DFT results

With r2SCAN+U, we obtain for AgV2(P2O7)2 in P-1, No. 2 an energy of formation of -2.4 eV per atom.